{"formula": "Sr₂AsH", "sg": "P4/mmm, no. 123", "case": "under biaxial strain of -2% in the (001) plane", "xc": "LDA", "remark": "doubtful", "density of states within about 0.2 eV of the Fermi level [states/eV per atom]": 0.026}
{"formula": "HfZrTi₂O₈", "sg": "Pm, no. 6", "xc": "MACE-MPA-0 (machine-learned potential)", "volume [Å³ per atom]": 12}
{"formula": "FeCoNi2", "sg": "Pmma", "xc": "GGA-PBE", "calculated band gap [eV]": 0.0}
{"formula": "C11b moly disilicide", "case": "under 16 GPa pressure", "xc": "GGA-PBEsol", "change in volume [%]": -6.152}
{"formula": "Ru₃VO₆", "sg": "R3, no. 146", "xc": "GGA-PBEsol", "remark": "doubtful", "volume [Å³ per atom]": 10}
{"formula": "tripotassium hexafluorocobaltate (K₃CoF₆)", "sg": "Fm3̄m, no. 225", "xc": "GGA-PBEsol", "volume [Å³ per atom]": 17}
{"formula": "bismuth monosulfide (BiS)", "sg": "Fm3̄m, no. 225", "xc": "GGA-PBE", "volume [Å³ per atom]": 26}
{"formula": "Tl₉Sb₂AsS₉", "sg": "P3m1, no. 156", "case": "under biaxial strain of +2% in the (112̄0) plane", "xc": "GGA-PBE", "strain normal to the (11-20) plane [%]": -1.252}
{"formula": "lead zirconate titanate 50/50 (Pb₂ZrTiO₆)", "sg": "P4mm, no. 99", "xc": "MACE-MPA-0 (machine-learned potential)", "remark": "doubtful: it relaxed to a cell whose proportions differ from the given one's by over 8%", "volume [Å³ per atom]": 15}
{"formula": "bcc metallic lead", "xc": "PET-OMat-S (machine-learned potential)", "remark": "doubtful: the cell is unstable against strain in DFT", "elastic constant C11 [GPa]": 35.25, "elastic constant C12 [GPa]": 44.58, "elastic constant C44 [GPa]": 17.33}
{"formula": "ferrous selenide (FeSe)", "sg": "Cmme, no. 67", "xc": "LDA", "density of states within about 0.4 eV of the Fermi level [states/eV per atom]": 0.715, "largest spin moment on one atom [μB]": 1.142}
{"formula": "GaB₃SbAs₃", "sg": "R3m, no. 160", "xc": "GGA-PBEsol", "remark": "doubtful: the gap is so narrow that the bands may be crossed or inverted", "calculated band gap [eV]": 0.1}